compound	symmetry	functional	density [g/cm³]	energy above competing phases [meV/atom]	cohesive energy [eV/atom]
BaIn2Br4	Pmmn	r²SCAN+rVV10	4.94	50	3.39